DFT results

CH3CH2OH(ads) → CH3CHOH(ads) + H(ads) on Rh(111) at a CH2CHCH2 precoverage of 3.0 nm⁻², 1.01 nm² of surface per periodic cell | r2SCAN+rVV10//rev-vdW-DF2 (remark: not checked against measurements; the slab's lower magnetic state isn't used) | reaction energy at infinite separation of the adsorbed species: 0.06 eV